Computed values

Within r2SCAN, ZnNi2Mn2 [No. 107] is found to have a volume of 12.7 Å^3/atom.
Within r2SCAN+rVV10, Lu5Si6O17I5 [No. 69] is found to have a volume of 18.7 Å^3/atom.